Calculated properties

crystal & space group & functional & remark & result \\
\hline
Fe$_3$PdPt$_3$Ni$_2$ & Cm & r2SCAN & - & average distance between Pt and its 12 nearest neighbours 2.674 Å; average distance between Pd and its 12 nearest neighbours 2.658 Å \\
Zr$_4$Pd$_3$PtGe$_4$ & Pm & r2SCAN & - & average distance between Pt and its 12 nearest neighbours 2.881 Å; average distance between Pd and its 12 nearest neighbours 2.884 Å \\
Mo$_4$Pd$_5$Pt$_3$ & C2 & r2SCAN & - & average distance between Pt and its 12 nearest neighbours 2.767 Å; average distance between Pd and its 12 nearest neighbours 2.769 Å \\
MnPtFe$_{10}$ & P1 & PBEsol & doubtful & average distance between Pt and its 12 nearest neighbours 2.493 Å \\
Co$_2$Pt$_2$Cu$_5$ & Imm2 & r2SCAN & - & average distance between Pt and its 12 nearest neighbours 2.623 Å \\
WNi$_2$Pt$_4$Cu$_5$ & Cm & r2SCAN & - & average distance between Pt and its 12 nearest neighbours 2.655 Å; average distance between Ni and its 12 nearest neighbours 2.628 Å \\
W$_2$Pd$_3$Pt$_3$ & C222 & r2SCAN & - & average distance between Pt and its 12 nearest neighbours 2.773 Å \\
PdPt$_5$CoAl$_2$ & Fmm2 & r2SCAN & - & average distance between Pt and its 12 nearest neighbours 2.768 Å \\
AgPt$_3$Cu$_2$Al$_{10}$ & Amm2 & r2SCAN & - & average distance between Pt and its 12 nearest neighbours 2.764 Å \\
AgRh$_3$Ni$_3$Pt$_2$ & Cm & r2SCAN & - & average distance between Pt and its 12 nearest neighbours 2.690 Å; average distance between Ni and its 12 nearest neighbours 2.681 Å \\
Mn$_4$PdPtNi$_6$ & C2/m & r2SCAN & - & average distance between Pt and its 12 nearest neighbours 2.602 Å; average distance between Pd and its 12 nearest neighbours 2.603 Å \\
Co8PdPtNi4 & Pm & r2SCAN & - & average distance between Pt and its 12 nearest neighbours 2.604 Å; average distance between Pd and its 12 nearest neighbours 2.609 Å \\
Fe$_2$Co$_3$PdPt & Cm & PBEsol & - & average distance between Pt and its 12 nearest neighbours 2.598 Å; average distance between Pd and its 12 nearest neighbours 2.598 Å \\
Pd$_4$PtAg$_3$ & Pm & r2SCAN & - & average distance between Pt and its 12 nearest neighbours 2.803 Å; average distance between Pd and its 12 nearest neighbours 2.809 Å \\
CoPt3Cu8Al2 & Pm & PBEsol & - & average distance between Pt and its 12 nearest neighbours 2.683 Å; average distance between Co and its 12 nearest neighbours 2.668 Å \\
Ru$_5$Ni$_2$Pt & Cm & r2SCAN & - & average distance between Pt and its 12 nearest neighbours 2.657 Å; average distance between Ni and its 12 nearest neighbours 2.642 Å \\
Ni$_3$Pt$_3$Al$_2$ & Fmmm & r2SCAN & - & average distance between Pt and its 12 nearest neighbours 2.642 Å \\
Nb$_4$Pd$_7$Pt$_5$ & Cm & r2SCAN & - & average distance between Pt and its 12 nearest neighbours 2.797 Å; average distance between Pd and its 12 nearest neighbours 2.797 Å \\
PdRh$_4$Pt$_3$Ag$_4$ & Cm & r2SCAN & - & average distance between Pt and its 12 nearest neighbours 2.771 Å; average distance between Pd and its 12 nearest neighbours 2.771 Å \\
Nb$_4$Pd$_3$Pt$_9$ & Cm & r2SCAN & - & average distance between Pt and its 12 nearest neighbours 2.804 Å; average distance between Pd and its 12 nearest neighbours 2.808 Å \\
La$_2$Pd$_5$Pt$_7$Sb$_2$ & Fmm2 & r2SCAN & - & average distance between Pt and its 12 nearest neighbours 2.920 Å \\